Calculated properties

Task: estimate the harmonic transition-state theory on optB88-vdW//rev-vdW-DF2 result for NH* + O* → OH* + N* on the silicon-terminated (10-12) surface of TaSi2 (remark: the same calculation in rev-vdW-DF2 missed its lab check on barriers; the surface itself rearranges).
Answer: common logarithm of the rate constant of the forward reaction in s⁻¹ per site, at 200 °C and unit coverages 0.2, common logarithm of the rate constant of the forward reaction in s⁻¹ per site, at 300 °C and unit coverages 2.4, common logarithm of the rate constant of the forward reaction in s⁻¹ per site, at 400 °C and unit coverages 4.0 and log₁₀(k_−1/s⁻¹), reverse step, per site with θ = 1 for each reacting adsorbate, T = 300 °C 11.2